{"formula": "isolated system of one neutral carbon atom and one neutral rhodium atom", "case": "lowest-energy electronic solution found, head-on encounter, energy as ECM", "xc": "scalar-relativistic LDA", "remark": "not checked against measurements", "turning-point distance for a collision energy of 1 eV [angstrom]": 1.186, "turning-point distance for a collision energy of 3 eV [angstrom]": 1.158, "turning-point distance for a collision energy of 10 eV [angstrom]": 1.084, "turning-point distance for a collision energy of 30 eV [angstrom]": 0.963, "turning-point distance for a collision energy of 100 eV [angstrom]": 0.787, "turning-point distance for a collision energy of 300 eV [angstrom]": 0.607}
{"formula": "gas-phase ion-pair process e⁻ + ZrCl3(O2CH) → ZrCl3⁺ + O2CH⁻ + e⁻", "xc": "ωB97M-V//ωB97X-D3(BJ)", "remark": "not checked against measurements", "minimum energy thermochemically required for the reaction at 0 K [eV]": 9.68}